| crystal | case | theory | rise of the Br (at 17.26 fs) [Å] | rise of the Br (at 37.84 fs) [Å] | rise of the Br (at 62.62 fs) [Å] | rise of the Br (at 87.49 fs) [Å] | rise of the Br (at 122.26 fs) [Å] |
|---|---|---|---|---|---|---|---|
| surface obtained by adding 1.4 Br atoms per nm² to bare Cu(110) | recoil ejection of Br from the surface, kick along the outward normal to the Br atom, which has 2 Br-Cu bonds to the surface and is outermost, 0.72 nm² cell at 0 K, one trajectory after a recoil of 3.864 eV | r2SCAN molecular dynamics | 0.51 | 1.04 | 1.57 | 2.02 | 2.55 |